1. amorphous Ga-Zn-O with Ga:Zn = 1:5, nearest metal to an H on metal at an O vacancy holding one H (charge -1; with two electrons trapped on metals): r²SCAN (remark: such values missed their lab check; a learned potential made the glass; some sites may ionize in a larger cell; most sites are probably less stable than at charge +1) site-averaged magnitude of the ⁷¹Ga NMR quadrupolar coupling C_Q (4 such Ga sites) 15.2 MHz, smallest magnitude of the ⁷¹Ga quadrupole coupling constant C_Q over 4 sites where the metal is Ga 9.1 MHz, maximum absolute ⁷¹Ga quadrupolar coupling constant C_Q among 4 sites where that atom is Ga 22.4 MHz, 1σ scatter in the magnitude of C_Q(⁷¹Ga) over 4 sites occupied by Ga 7.0 MHz
2. amorphous In-Ga-Zn oxide (In:Ga:Zn = 1:2:1), metal with a share of the trapped electrons at an O vacancy holding one H (charge -1; with two electrons trapped on metals): r²SCAN (remark: such values missed their lab check; a learned potential made the glass; some sites may ionize in a larger cell; some sites aren't minima in HSE06; some sites include a lasting rearrangement of the glass; most sites are probably less stable than at charge +1) site-averaged magnitude of the ⁷¹Ga NMR quadrupolar coupling C_Q (21 such Ga sites) 21.4 MHz, smallest magnitude of the ⁷¹Ga quadrupole coupling constant C_Q over 21 sites where the metal is Ga 6.5 MHz, maximum absolute ⁷¹Ga quadrupolar coupling constant C_Q among 21 sites where that atom is Ga 33.2 MHz, 1σ scatter in the magnitude of C_Q(⁷¹Ga) over 21 sites occupied by Ga 8.1 MHz
3. amorphous In-Ga-O with In:Ga = 1:5, metal with a share of the trapped electrons at interstitial H (charge -1; with two electrons trapped on metals): r²SCAN (remark: such values missed their lab check; a learned potential made the glass; some sites may ionize in a larger cell; some sites aren't minima in HSE06; most sites include a lasting rearrangement of the glass; most sites are probably less stable than at charge +1) site-averaged magnitude of the ⁷¹Ga NMR quadrupolar coupling C_Q (35 such Ga sites) 23.8 MHz, smallest magnitude of the ⁷¹Ga quadrupole coupling constant C_Q over 35 sites where the metal is Ga 12.1 MHz, maximum absolute ⁷¹Ga quadrupolar coupling constant C_Q among 35 sites where that atom is Ga 39.4 MHz, 1σ scatter in the magnitude of C_Q(⁷¹Ga) over 35 sites occupied by Ga 6.4 MHz, mean magnitude of the ⁷¹Ga quadrupole coupling constant C_Q over the 32 sites bonded to 3 O 23.9 MHz, mean magnitude of the ⁷¹Ga quadrupole coupling constant C_Q over the 3 sites bonded to 4 O 22.6 MHz